isolated Ag adatom on Pt(111) under 1.5% biaxial tensile strain by transition-state theory on PBEsol (remark: not checked against measurements) -> single-path hopping rate in the most favorable direction at 25 °C 6.4e+09 s⁻¹, single-path hopping rate in the most favorable direction at 100 °C 1.9e+10 s⁻¹, single-path hopping rate in the most favorable direction at 250 °C 7e+10 s⁻¹
isolated W adatom on Ir(111) under 1.5% biaxial tensile strain by transition-state theory on RPBE with r2SCAN+rVV10's prefactor (remark: not checked against measurements) -> single-path hopping rate in the most favorable direction at 25 °C 23 s⁻¹, single-path hopping rate in the most favorable direction at 100 °C 3900 s⁻¹, single-path hopping rate in the most favorable direction at 250 °C 1.4e+06 s⁻¹, single-path hopping rate in the most favorable direction at 400 °C 3.5e+07 s⁻¹